First-principles data

compound & symmetry & theory & remark & ΔH$_f$ [eV atom⁻¹] \\
\hline
SnC & P63mc & PET-OMat-S (machine-learned potential) & - & 0.74 \\
TaPtTe4 & P2/m & PBE+D3(BJ) & - & -0.21 \\
ZrMo2NbN4 & Cmmm & DFT (PBE) & - & -0.76 \\
SrSnS3 & R3m & PET-OMat-S (machine-learned potential) & - & -0.75 \\
Cd$_3$Hg$_3$Zn$_2$Se$_8$ & Cmm2, orthorhombic & DFT (PBEsol) & - & -0.45 \\
Re$_2$Co$_4$TlGa & R$\bar{3}$m, rhombohedral & DFT (PBEsol) & not the ground state; doubtful: it includes the strain energy of another functional's geometry & 0.34 \\
CuIn & R$\bar{3}$m, rhombohedral & PBE+D3(BJ) & doubtful: it includes the strain energy of another functional's geometry & 0.22 \\
ZrTiTe$_4$ & P$\bar{3}$m1, trigonal & MACE-MPA-0 (machine-learned potential) & doubtful: it includes the strain energy of another functional's geometry & -0.78 \\